Calculated properties

In on Al's site near the interface of amorphous Al2O3 on amorphous InGa3Zn2O8, 0.0 Å into the amorphous InGa3Zn2O8 from interface 2, at a site bonded to 4 O, Fermi level at the VBM of amorphous InGa3Zn2O8, against tetragonal In and fcc Al | HSE06 hybrid DFT (remark: one site in one model; not converged with the cell's size; a hybrid's energy for a metal is a doubtful reference; not checked against measurements) | formation energy (charge +2): 2.11 eV
SiH2Cl adsorbed on the Co/Si-terminated (100) surface of CoSi precovered with 1.3 iPr-amd per nm², 1.56 nm² cell, iPr-amd: N,N'-diisopropylacetamidinate | r2SCAN+rVV10//rev-vdW-DF2 (remark: the same calculation in rev-vdW-DF2 missed its lab check on clean surfaces; the slab's lower magnetic state isn't used) | formation energy (against SiH4(g), HCl(g) and H2(g)): -2.75 eV
amorphous indium gallium zinc oxide (In:Ga:Zn = 2:3:1 in atomic ratio) with interstitial oxygen, site hosting a peroxo group at defect charge 0, one O neighboring Ga at 2.09 Å and In at 2.26 and 2.42 Å, its partner In at 2.18 and 2.28 Å, Fermi level at the bottom of the conduction band, with respect to 1/2 O2 | HISS (remark: a learned potential made the glass; not checked against measurements, and a related check on crystals missed; one site in one model; includes a lasting rearrangement of the glass) | formation energy (charge -2): -2.67 eV
self-trapped holes (a peroxide at charge +2) in amorphous Ga-Zn oxide (Ga:Zn = 1:1), on atoms within a few Å of an O site at the top of the valence band, originally bonded to Ga at 1.85 Å, Zn at 1.92 Å, Zn at 2.04 Å, Fermi level at the conduction band minimum, against the perfect film | DD-PBE0 (remark: a learned potential made the glass; not checked against measurements, and a related check on crystals missed; a single hole may be bound too weakly; one site in one model; a lower form of another sort isn't counted) | formation energy (charge +1): 3.48 eV
oxygen interstitial in a-InGaZnO4, at a site where it rests at charge 0 as a peroxide ion, with O bonded to Ga at 1.86 Å, Ga at 2.25 Å, and O bonded to Zn at 1.92 Å, Fermi level at the conduction band minimum, against ½O2 | HSE06 hybrid DFT (remark: a learned potential made the glass; not checked against measurements, and a related check on crystals missed; one site in one model) | formation energy (charge -2): -1.55 eV
Cp adsorbed on Al/Cu-terminated θ-CuAl2(101) | optB88-vdW//rev-vdW-DF2 (remark: the same calculation in rev-vdW-DF2 missed its lab check) | formation energy (against CH4(g) and H2(g)): 5.15 eV
In on Hf's site near the interface of amorphous HfO2 on amorphous InGaZnO4, 5.7 Å into the amorphous HfO2 from interface 1, at a site bonded to 7 O, Fermi level at the VBM of amorphous InGaZnO4, against tetragonal In and hcp Hf | HISS (remark: one site in one model; not converged with the cell's size; a hybrid's energy for a metal is a doubtful reference; not checked against measurements) | formation energy (charge +1): 5.08 eV
CH2C(CH)N on Al/Cu-terminated η2-CuAl(001) (axis setting b < c < a) | rev-vdW-DF2 (remark: this method missed its lab check; the surface itself rearranges) | formation energy (against CH4(g), NH3(g) and H2(g)): 3.51 eV
interface-adjacent O vacancy for o-HfO2(100) on a-SiO2, 0.7 Å into the orthorhombic HfO2 from interface 1, at a site bonded to 2 Hf, Fermi level at the VBM of orthorhombic HfO2, against O2 molecules | HSE06 hybrid DFT (remark: one site in one model; a lower state of another sort isn't counted; not checked against measurements) | formation energy (charge +2): -2.80 eV
interstitial O near the interface of Hf0.5Zr0.5O2/SiO2 on Si(001), 1.9 Å into the amorphous Hf0.5Zr0.5O2 from interface 3, the second interface of SiO2 with Hf0.5Zr0.5O2, bonded to 1 Hf + 1 O + 1 Zr at charge 0, bonded to 1 Hf + 1 Zr at charge -2, Fermi level at the VBM of Si, against O2 molecules | HISS (remark: one site in one model; not converged with the cell's size; not checked against measurements) | formation energy (charge 0): 0.73 eV
near-interface oxygen vacancy in a-La2O3/a-HfO2, depth 5.8 Å in a-La2O3 from interface 2, site with 4 La bonds, Fermi level at the a-La2O3 valence-band maximum, referenced to O2 molecules | HSE06 hybrid DFT (remark: one site in one model; includes a wider rearrangement of the stack; not converged with the cell's size; a lower structure may be missing; not checked against measurements) | formation energy (charge +2): -0.92 eV
CH3CH on the Hf/N-terminated (100) surface of HfN | RPBE//rev-vdW-DF2 (remark: the same calculation in rev-vdW-DF2 missed its lab check) | formation energy (against CH4(g) and H2(g)): 2.40 eV